Boltzmann equation in r2SCAN, with Ba's mass set to 40 gives tetragonal barium ditelluride in I4/mcm (temperature: 300, mass of: Ba, mass: 40.0) an orientation-averaged phonon thermal conductivity at 300 K from the Boltzmann transport equation using r²SCAN and a modified mass for one element of 1.78 W m-1 K-1, a r2SCAN Boltzmann-transport lattice thermal conductivity κl along the best-conducting direction at 300 K after mass substitution on one element of 1.80 W m-1 K-1, a minimum over directions of the lattice thermal conductivity κl at 300 K from r2SCAN Boltzmann transport with mass substitution on one element of 1.74 W m-1 K-1, a κL,max/κL,min at 300 K (r²SCAN, BTE, mass of one element modified) of 1.04, an isotopically pure average lattice thermal conductivity at 300 K (r2SCAN, BTE, one element's mass changed) of 1.81 W m-1 K-1 and a mean fractional linewidth ⟨Γ/ω⟩ at T = 300 K from the phonon BTE (r2SCAN, one element assigned a different mass) of 2.40 %.
Boltzmann equation in r2SCAN, with Ge's mass set to 28.1 predicts that hexagonal Bi2Ge3O9 in P6_3/m (temperature: 300, mass of: Ge, mass: 28.1) has an orientation-averaged phonon thermal conductivity at 300 K from the Boltzmann transport equation using r²SCAN and a modified mass for one element of 1.08 W m-1 K-1, a r2SCAN Boltzmann-transport lattice thermal conductivity κl along the best-conducting direction at 300 K after mass substitution on one element of 1.08 W m-1 K-1, a minimum over directions of the lattice thermal conductivity κl at 300 K from r2SCAN Boltzmann transport with mass substitution on one element of 1.07 W m-1 K-1, a κL,max/κL,min at 300 K (r²SCAN, BTE, mass of one element modified) of 1.00, an isotopically pure average lattice thermal conductivity at 300 K (r2SCAN, BTE, one element's mass changed) of 1.08 W m-1 K-1 and a mean fractional linewidth ⟨Γ/ω⟩ at T = 300 K from the phonon BTE (r2SCAN, one element assigned a different mass) of 6.26 %.
Boltzmann equation in r2SCAN+rVV10, with Mg's mass set to 200.6 gives monoclinic MgZn2Te3 in Cc (temperature: 300, grain: 20, mass of: Mg, mass: 200.6) an orientation-averaged phonon thermal conductivity at 300 K from the Boltzmann transport equation using r²SCAN and a modified mass for one element of 5.05 W m-1 K-1, a r2SCAN Boltzmann-transport lattice thermal conductivity κl along the best-conducting direction at 300 K after mass substitution on one element of 5.46 W m-1 K-1, a minimum over directions of the lattice thermal conductivity κl at 300 K from r2SCAN Boltzmann transport with mass substitution on one element of 4.64 W m-1 K-1, a κL,max/κL,min at 300 K (r²SCAN, BTE, mass of one element modified) of 1.18, an isotopically pure average lattice thermal conductivity at 300 K (r2SCAN, BTE, one element's mass changed) of 5.21 W m-1 K-1 and a mean fractional linewidth ⟨Γ/ω⟩ at T = 300 K from the phonon BTE (r2SCAN, one element assigned a different mass) of 1.15 %.
Boltzmann equation in r2SCAN+rVV10, with Se's mass set to 29.3 gives CdI2-type hafnium diselenide (temperature: 300, mass of: Se, mass: 29.3) an orientation-averaged phonon thermal conductivity at 300 K from the Boltzmann transport equation using r²SCAN and a modified mass for one element of 11.81 W m-1 K-1, a r2SCAN Boltzmann-transport lattice thermal conductivity κl along the best-conducting direction at 300 K after mass substitution on one element of 16.37 W m-1 K-1, a minimum over directions of the lattice thermal conductivity κl at 300 K from r2SCAN Boltzmann transport with mass substitution on one element of 2.67 W m-1 K-1, a κL,max/κL,min at 300 K (r²SCAN, BTE, mass of one element modified) of 6.12, an isotopically pure average lattice thermal conductivity at 300 K (r2SCAN, BTE, one element's mass changed) of 11.91 W m-1 K-1 and a mean fractional linewidth ⟨Γ/ω⟩ at T = 300 K from the phonon BTE (r2SCAN, one element assigned a different mass) of 4.14 %.
Boltzmann equation in r2SCAN, with Mg's mass set to 200.6 predicts that tetragonal MgHgTe2 in I-42d (temperature: 300, mass of: Mg, mass: 200.6) has an orientation-averaged phonon thermal conductivity at 300 K from the Boltzmann transport equation using r²SCAN and a modified mass for one element of 1.15 W m-1 K-1, a r2SCAN Boltzmann-transport lattice thermal conductivity κl along the best-conducting direction at 300 K after mass substitution on one element of 1.18 W m-1 K-1, a minimum over directions of the lattice thermal conductivity κl at 300 K from r2SCAN Boltzmann transport with mass substitution on one element of 1.13 W m-1 K-1, a κL,max/κL,min at 300 K (r²SCAN, BTE, mass of one element modified) of 1.04, an isotopically pure average lattice thermal conductivity at 300 K (r2SCAN, BTE, one element's mass changed) of 1.15 W m-1 K-1 and a mean fractional linewidth ⟨Γ/ω⟩ at T = 300 K from the phonon BTE (r2SCAN, one element assigned a different mass) of 3.60 %.
Boltzmann equation in r2SCAN, with Pb's mass set to 91.2 gives monoclinic PbZrO4 in P2/c (temperature: 300, mass of: Pb, mass: 91.2) an orientation-averaged phonon thermal conductivity at 300 K from the Boltzmann transport equation using r²SCAN and a modified mass for one element of 10.04 W m-1 K-1, a r2SCAN Boltzmann-transport lattice thermal conductivity κl along the best-conducting direction at 300 K after mass substitution on one element of 11.15 W m-1 K-1, a minimum over directions of the lattice thermal conductivity κl at 300 K from r2SCAN Boltzmann transport with mass substitution on one element of 8.25 W m-1 K-1, a κL,max/κL,min at 300 K (r²SCAN, BTE, mass of one element modified) of 1.35, an isotopically pure average lattice thermal conductivity at 300 K (r2SCAN, BTE, one element's mass changed) of 10.10 W m-1 K-1 and a mean fractional linewidth ⟨Γ/ω⟩ at T = 300 K from the phonon BTE (r2SCAN, one element assigned a different mass) of 1.70 %.
Boltzmann equation in r2SCAN+rVV10, with Cd's mass set to 65.4 predicts that tetragonal CdMnGa4S8 in P-4 (temperature: 300, mass of: Cd, mass: 65.4) (remark: without scattering by spins) has an orientation-averaged phonon thermal conductivity at 300 K from the Boltzmann transport equation using r²SCAN and a modified mass for one element of 9.03 W m-1 K-1, a r2SCAN Boltzmann-transport lattice thermal conductivity κl along the best-conducting direction at 300 K after mass substitution on one element of 10.83 W m-1 K-1, a minimum over directions of the lattice thermal conductivity κl at 300 K from r2SCAN Boltzmann transport with mass substitution on one element of 8.14 W m-1 K-1, a κL,max/κL,min at 300 K (r²SCAN, BTE, mass of one element modified) of 1.33, an isotopically pure average lattice thermal conductivity at 300 K (r2SCAN, BTE, one element's mass changed) of 9.15 W m-1 K-1 and a r2SCAN phonon thermal conductivity in the a direction at 300 K from Boltzmann transport theory with one element's mass artificially altered of 8.14 W m-1 K-1.
Boltzmann equation in r2SCAN+rVV10, with Se's mass set to 127.6 predicts that tetragonal Cd2TeSe in P-4m2 (temperature: 300, mass of: Se, mass: 127.6) has an orientation-averaged phonon thermal conductivity at 300 K from the Boltzmann transport equation using r²SCAN and a modified mass for one element of 3.64 W m-1 K-1, a r2SCAN Boltzmann-transport lattice thermal conductivity κl along the best-conducting direction at 300 K after mass substitution on one element of 3.74 W m-1 K-1, a minimum over directions of the lattice thermal conductivity κl at 300 K from r2SCAN Boltzmann transport with mass substitution on one element of 3.45 W m-1 K-1, a κL,max/κL,min at 300 K (r²SCAN, BTE, mass of one element modified) of 1.09, an isotopically pure average lattice thermal conductivity at 300 K (r2SCAN, BTE, one element's mass changed) of 3.68 W m-1 K-1 and a mean fractional linewidth ⟨Γ/ω⟩ at T = 300 K from the phonon BTE (r2SCAN, one element assigned a different mass) of 2.75 %.
Boltzmann equation in r2SCAN+rVV10, with Mg's mass set to 65.4 predicts that orthorhombic Mg3ZnS4 in Pmn2_1 (temperature: 300, mass of: Mg, mass: 65.4) has an orientation-averaged phonon thermal conductivity at 300 K from the Boltzmann transport equation using r²SCAN and a modified mass for one element of 20.89 W m-1 K-1, a r2SCAN Boltzmann-transport lattice thermal conductivity κl along the best-conducting direction at 300 K after mass substitution on one element of 21.67 W m-1 K-1, a minimum over directions of the lattice thermal conductivity κl at 300 K from r2SCAN Boltzmann transport with mass substitution on one element of 20.25 W m-1 K-1, a κL,max/κL,min at 300 K (r²SCAN, BTE, mass of one element modified) of 1.07, an isotopically pure average lattice thermal conductivity at 300 K (r2SCAN, BTE, one element's mass changed) of 22.55 W m-1 K-1 and a mean fractional linewidth ⟨Γ/ω⟩ at T = 300 K from the phonon BTE (r2SCAN, one element assigned a different mass) of 1.36 %.
Boltzmann equation in r2SCAN, with Hg's mass set to 114.8 gives rhombohedral HgIn4P4S in R3m (temperature: 300, mass of: Hg, mass: 114.8) an orientation-averaged phonon thermal conductivity at 300 K from the Boltzmann transport equation using r²SCAN and a modified mass for one element of 4.94 W m-1 K-1, a r2SCAN Boltzmann-transport lattice thermal conductivity κl along the best-conducting direction at 300 K after mass substitution on one element of 6.34 W m-1 K-1, a minimum over directions of the lattice thermal conductivity κl at 300 K from r2SCAN Boltzmann transport with mass substitution on one element of 2.15 W m-1 K-1, a κL,max/κL,min at 300 K (r²SCAN, BTE, mass of one element modified) of 2.94, an isotopically pure average lattice thermal conductivity at 300 K (r2SCAN, BTE, one element's mass changed) of 4.96 W m-1 K-1 and a mean fractional linewidth ⟨Γ/ω⟩ at T = 300 K from the phonon BTE (r2SCAN, one element assigned a different mass) of 1.86 %.
Boltzmann equation in r2SCAN+rVV10, with Ca's mass set to 118.7 predicts that tetragonal CaSn4Te5 in I4/mmm (temperature: 300, mass of: Ca, mass: 118.7) has an orientation-averaged phonon thermal conductivity at 300 K from the Boltzmann transport equation using r²SCAN and a modified mass for one element of 1.48 W m-1 K-1, a r2SCAN Boltzmann-transport lattice thermal conductivity κl along the best-conducting direction at 300 K after mass substitution on one element of 1.73 W m-1 K-1, a minimum over directions of the lattice thermal conductivity κl at 300 K from r2SCAN Boltzmann transport with mass substitution on one element of 0.97 W m-1 K-1, a κL,max/κL,min at 300 K (r²SCAN, BTE, mass of one element modified) of 1.79, an isotopically pure average lattice thermal conductivity at 300 K (r2SCAN, BTE, one element's mass changed) of 1.48 W m-1 K-1 and a mean fractional linewidth ⟨Γ/ω⟩ at T = 300 K from the phonon BTE (r2SCAN, one element assigned a different mass) of 6.44 %.
Boltzmann equation in r2SCAN, with O's mass set to 64 predicts that orthorhombic CaFeOSe in Pnma (temperature: 300, mass of: O, mass: 64.0) (remark: without scattering by spins) has an orientation-averaged phonon thermal conductivity at 300 K from the Boltzmann transport equation using r²SCAN and a modified mass for one element of 4.25 W m-1 K-1, a r2SCAN Boltzmann-transport lattice thermal conductivity κl along the best-conducting direction at 300 K after mass substitution on one element of 4.88 W m-1 K-1, a minimum over directions of the lattice thermal conductivity κl at 300 K from r2SCAN Boltzmann transport with mass substitution on one element of 3.56 W m-1 K-1, a κL,max/κL,min at 300 K (r²SCAN, BTE, mass of one element modified) of 1.37, an isotopically pure average lattice thermal conductivity at 300 K (r2SCAN, BTE, one element's mass changed) of 4.28 W m-1 K-1 and a r2SCAN phonon thermal conductivity in the a direction at 300 K from Boltzmann transport theory with one element's mass artificially altered of 4.31 W m-1 K-1.
Boltzmann equation in r2SCAN+rVV10, with Ag's mass set to 63.5 gives tetragonal Ag2ZnSiTe4 in I-42m (temperature: 300, mass of: Ag, mass: 63.5) an orientation-averaged phonon thermal conductivity at 300 K from the Boltzmann transport equation using r²SCAN and a modified mass for one element of 1.41 W m-1 K-1, a r2SCAN Boltzmann-transport lattice thermal conductivity κl along the best-conducting direction at 300 K after mass substitution on one element of 1.58 W m-1 K-1, a minimum over directions of the lattice thermal conductivity κl at 300 K from r2SCAN Boltzmann transport with mass substitution on one element of 1.08 W m-1 K-1, a κL,max/κL,min at 300 K (r²SCAN, BTE, mass of one element modified) of 1.46, an isotopically pure average lattice thermal conductivity at 300 K (r2SCAN, BTE, one element's mass changed) of 1.43 W m-1 K-1 and a mean fractional linewidth ⟨Γ/ω⟩ at T = 300 K from the phonon BTE (r2SCAN, one element assigned a different mass) of 3.87 %.
Boltzmann equation in r2SCAN, with Mg's mass set to 137.3 predicts that MgZr2O5 in Cmcm (temperature: 300, mass of: Mg, mass: 137.3) has an orientation-averaged phonon thermal conductivity at 300 K from the Boltzmann transport equation using r²SCAN and a modified mass for one element of 6.47 W m-1 K-1, a r2SCAN Boltzmann-transport lattice thermal conductivity κl along the best-conducting direction at 300 K after mass substitution on one element of 7.22 W m-1 K-1, a minimum over directions of the lattice thermal conductivity κl at 300 K from r2SCAN Boltzmann transport with mass substitution on one element of 5.88 W m-1 K-1, a κL,max/κL,min at 300 K (r²SCAN, BTE, mass of one element modified) of 1.23, an isotopically pure average lattice thermal conductivity at 300 K (r2SCAN, BTE, one element's mass changed) of 6.54 W m-1 K-1 and a mean fractional linewidth ⟨Γ/ω⟩ at T = 300 K from the phonon BTE (r2SCAN, one element assigned a different mass) of 2.64 %.
Boltzmann equation in r2SCAN, with Si's mass set to 92.9 predicts that orthorhombic Nb3SiN in Cmcm (temperature: 300, grain: 20, mass of: Si, mass: 92.9) (remark: without scattering by electrons; metallic, and in good metals electrons carry most of the heat; the lattice part leaves out scattering by electrons, so may be too high) has an orientation-averaged phonon thermal conductivity at 300 K from the Boltzmann transport equation using r²SCAN and a modified mass for one element of 16.45 W m-1 K-1, a r2SCAN Boltzmann-transport lattice thermal conductivity κl along the best-conducting direction at 300 K after mass substitution on one element of 19.76 W m-1 K-1, a minimum over directions of the lattice thermal conductivity κl at 300 K from r2SCAN Boltzmann transport with mass substitution on one element of 10.36 W m-1 K-1, a κL,max/κL,min at 300 K (r²SCAN, BTE, mass of one element modified) of 1.91, an isotopically pure average lattice thermal conductivity at 300 K (r2SCAN, BTE, one element's mass changed) of 16.70 W m-1 K-1 and a r2SCAN phonon thermal conductivity in the a direction at 300 K from Boltzmann transport theory with one element's mass artificially altered of 19.76 W m-1 K-1.
Boltzmann equation in r2SCAN+rVV10, with Si's mass set to 65.4 gives ZnSiAsP in Cc (temperature: 300, mass of: Si, mass: 65.4) an orientation-averaged phonon thermal conductivity at 300 K from the Boltzmann transport equation using r²SCAN and a modified mass for one element of 24.55 W m-1 K-1, a r2SCAN Boltzmann-transport lattice thermal conductivity κl along the best-conducting direction at 300 K after mass substitution on one element of 25.92 W m-1 K-1, a minimum over directions of the lattice thermal conductivity κl at 300 K from r2SCAN Boltzmann transport with mass substitution on one element of 23.71 W m-1 K-1, a κL,max/κL,min at 300 K (r²SCAN, BTE, mass of one element modified) of 1.09, an isotopically pure average lattice thermal conductivity at 300 K (r2SCAN, BTE, one element's mass changed) of 25.41 W m-1 K-1 and a mean fractional linewidth ⟨Γ/ω⟩ at T = 300 K from the phonon BTE (r2SCAN, one element assigned a different mass) of 0.71 %.
Boltzmann equation in r2SCAN, with Na's mass set to 6.9 gives rhombohedral NaHoSe2 in R-3m (temperature: 300, grain: 20, mass of: Na, mass: 6.9) an orientation-averaged phonon thermal conductivity at 300 K from the Boltzmann transport equation using r²SCAN and a modified mass for one element of 3.98 W m-1 K-1, a r2SCAN Boltzmann-transport lattice thermal conductivity κl along the best-conducting direction at 300 K after mass substitution on one element of 5.01 W m-1 K-1, a minimum over directions of the lattice thermal conductivity κl at 300 K from r2SCAN Boltzmann transport with mass substitution on one element of 1.91 W m-1 K-1, a κL,max/κL,min at 300 K (r²SCAN, BTE, mass of one element modified) of 2.62, an isotopically pure average lattice thermal conductivity at 300 K (r2SCAN, BTE, one element's mass changed) of 4.08 W m-1 K-1 and a mean fractional linewidth ⟨Γ/ω⟩ at T = 300 K from the phonon BTE (r2SCAN, one element assigned a different mass) of 2.41 %.
Boltzmann equation in r2SCAN, with Si's mass set to 72.6 gives B20 ruthenium monosilicide (temperature: 300, grain: 50, mass of: Si, mass: 72.6) an orientation-averaged phonon thermal conductivity at 300 K from the Boltzmann transport equation using r²SCAN and a modified mass for one element of 11.23 W m-1 K-1, a r2SCAN Boltzmann-transport lattice thermal conductivity κl along the best-conducting direction at 300 K after mass substitution on one element of 11.23 W m-1 K-1, a minimum over directions of the lattice thermal conductivity κl at 300 K from r2SCAN Boltzmann transport with mass substitution on one element of 11.23 W m-1 K-1, a κL,max/κL,min at 300 K (r²SCAN, BTE, mass of one element modified) of 1.00, an isotopically pure average lattice thermal conductivity at 300 K (r2SCAN, BTE, one element's mass changed) of 11.73 W m-1 K-1 and a mean fractional linewidth ⟨Γ/ω⟩ at T = 300 K from the phonon BTE (r2SCAN, one element assigned a different mass) of 0.54 %.
Boltzmann equation in r2SCAN, with Hf's mass set to 40 gives cubic Ca6HfS8 in Fm-3m (temperature: 300, mass of: Hf, mass: 40.0) an orientation-averaged phonon thermal conductivity at 300 K from the Boltzmann transport equation using r²SCAN and a modified mass for one element of 5.87 W m-1 K-1, a r2SCAN Boltzmann-transport lattice thermal conductivity κl along the best-conducting direction at 300 K after mass substitution on one element of 5.87 W m-1 K-1, a minimum over directions of the lattice thermal conductivity κl at 300 K from r2SCAN Boltzmann transport with mass substitution on one element of 5.87 W m-1 K-1, a κL,max/κL,min at 300 K (r²SCAN, BTE, mass of one element modified) of 1.00, an isotopically pure average lattice thermal conductivity at 300 K (r2SCAN, BTE, one element's mass changed) of 5.96 W m-1 K-1 and a mean fractional linewidth ⟨Γ/ω⟩ at T = 300 K from the phonon BTE (r2SCAN, one element assigned a different mass) of 0.94 %.
Boltzmann equation in r2SCAN, with Ta's mass set to 30 gives Sr3TaAs3O in Pnma (temperature: 300, mass of: Ta, mass: 30.0) an orientation-averaged phonon thermal conductivity at 300 K from the Boltzmann transport equation using r²SCAN and a modified mass for one element of 3.65 W m-1 K-1, a r2SCAN Boltzmann-transport lattice thermal conductivity κl along the best-conducting direction at 300 K after mass substitution on one element of 5.33 W m-1 K-1, a minimum over directions of the lattice thermal conductivity κl at 300 K from r2SCAN Boltzmann transport with mass substitution on one element of 2.05 W m-1 K-1, a κL,max/κL,min at 300 K (r²SCAN, BTE, mass of one element modified) of 2.60, an isotopically pure average lattice thermal conductivity at 300 K (r2SCAN, BTE, one element's mass changed) of 3.69 W m-1 K-1 and a mean fractional linewidth ⟨Γ/ω⟩ at T = 300 K from the phonon BTE (r2SCAN, one element assigned a different mass) of 1.08 %.
Boltzmann equation in r2SCAN+rVV10, with Be's mass set to 112.4 predicts that CuBe2GaTe4 in I-42m (temperature: 300, mass of: Be, mass: 112.4) has an orientation-averaged phonon thermal conductivity at 300 K from the Boltzmann transport equation using r²SCAN and a modified mass for one element of 13.71 W m-1 K-1, a r2SCAN Boltzmann-transport lattice thermal conductivity κl along the best-conducting direction at 300 K after mass substitution on one element of 14.17 W m-1 K-1, a minimum over directions of the lattice thermal conductivity κl at 300 K from r2SCAN Boltzmann transport with mass substitution on one element of 12.77 W m-1 K-1, a κL,max/κL,min at 300 K (r²SCAN, BTE, mass of one element modified) of 1.11, an isotopically pure average lattice thermal conductivity at 300 K (r2SCAN, BTE, one element's mass changed) of 13.95 W m-1 K-1 and a mean fractional linewidth ⟨Γ/ω⟩ at T = 300 K from the phonon BTE (r2SCAN, one element assigned a different mass) of 0.78 %.
Boltzmann equation in r2SCAN, with Cd's mass set to 24.3 gives spinel cadmium thioaluminate in Fd-3m (temperature: 300, mass of: Cd, mass: 24.3) an orientation-averaged phonon thermal conductivity at 300 K from the Boltzmann transport equation using r²SCAN and a modified mass for one element of 9.15 W m-1 K-1, a r2SCAN Boltzmann-transport lattice thermal conductivity κl along the best-conducting direction at 300 K after mass substitution on one element of 9.15 W m-1 K-1, a minimum over directions of the lattice thermal conductivity κl at 300 K from r2SCAN Boltzmann transport with mass substitution on one element of 9.15 W m-1 K-1, a κL,max/κL,min at 300 K (r²SCAN, BTE, mass of one element modified) of 1.00, an isotopically pure average lattice thermal conductivity at 300 K (r2SCAN, BTE, one element's mass changed) of 9.19 W m-1 K-1 and a mean fractional linewidth ⟨Γ/ω⟩ at T = 300 K from the phonon BTE (r2SCAN, one element assigned a different mass) of 1.60 %.
Boltzmann equation in r2SCAN+rVV10, with Sn's mass set to 207.2 gives tetragonal BeCdSn2As4 in I-42m (temperature: 300, mass of: Sn, mass: 207.2) an orientation-averaged phonon thermal conductivity at 300 K from the Boltzmann transport equation using r²SCAN and a modified mass for one element of 13.38 W m-1 K-1, a r2SCAN Boltzmann-transport lattice thermal conductivity κl along the best-conducting direction at 300 K after mass substitution on one element of 14.33 W m-1 K-1, a minimum over directions of the lattice thermal conductivity κl at 300 K from r2SCAN Boltzmann transport with mass substitution on one element of 11.47 W m-1 K-1, a κL,max/κL,min at 300 K (r²SCAN, BTE, mass of one element modified) of 1.25, an isotopically pure average lattice thermal conductivity at 300 K (r2SCAN, BTE, one element's mass changed) of 14.36 W m-1 K-1 and a mean fractional linewidth ⟨Γ/ω⟩ at T = 300 K from the phonon BTE (r2SCAN, one element assigned a different mass) of 0.54 %.
Boltzmann equation in r2SCAN, with Ge's mass set to 118.7 predicts that orthorhombic MgGe2O5 in Cmcm (temperature: 300, grain: 20, mass of: Ge, mass: 118.7) has an orientation-averaged phonon thermal conductivity at 300 K from the Boltzmann transport equation using r²SCAN and a modified mass for one element of 5.82 W m-1 K-1, a r2SCAN Boltzmann-transport lattice thermal conductivity κl along the best-conducting direction at 300 K after mass substitution on one element of 6.08 W m-1 K-1, a minimum over directions of the lattice thermal conductivity κl at 300 K from r2SCAN Boltzmann transport with mass substitution on one element of 5.44 W m-1 K-1, a κL,max/κL,min at 300 K (r²SCAN, BTE, mass of one element modified) of 1.12, an isotopically pure average lattice thermal conductivity at 300 K (r2SCAN, BTE, one element's mass changed) of 5.88 W m-1 K-1 and a mean fractional linewidth ⟨Γ/ω⟩ at T = 300 K from the phonon BTE (r2SCAN, one element assigned a different mass) of 3.74 %.